formula & space group & case & measured & method & result \\
\hline
Ba2TaRuO6 & Cmmm & Cl substituting for O (next to 2 Ru), 1 in 18 & - & r2SCAN meta-GGA & lattice constant a 8.172 Å; lattice constant b 8.175 Å; lattice constant c 4.156 Å; mean distance from the doped site to its 2 nearest neighbours 2.299 Å; change in volume per atom 3.606 % \\
manganese disilicide & I4/mmm, #139 & - & MnSi2 (phase not stated): density = 5.24 g/cm³ (286 K) & DFT (PBEsol) & lattice constant a 3.072 Å; lattice constant c 7.316 Å; density 5.344 g/cm³; mean distance to the nearest neighbour 2.411 Å; shortest distance between two atoms 2.384 Å \\